First-principles data

Formula & Space group & Case & Theory & Remark & Resistivity × mean free path (constant MFP, based on direction-averaged conductivity) [×10⁻¹⁶ Ω m²] \\
\hline
NbSe3 & P21/m & r2SCAN structure, axes b < a < c & r2SCAN meta-GGA & without dispersion, so weakly bound layers or chains may lie too far apart & 69.1 \\